Within DD-r2SCAN, the H-H pair (H_i–H_i) in monoclinic hafnia (net spin 0 μB at charge 0 and 1 μB at charge -1) (remark: one charge is never the lowest (negative U); one vibration describes it poorly; such values missed their lab check) is found to have a Huang–Rhys factor in charge state 0, starting from the geometry of charge state -1 of 20, an energy of the effective phonon mode at charge 0, 1D configuration coordinate for the 0/-1 transition of 83 meV and an energy of the effective phonon mode at charge -1, 1D configuration coordinate for the 0/-1 transition of 67 meV.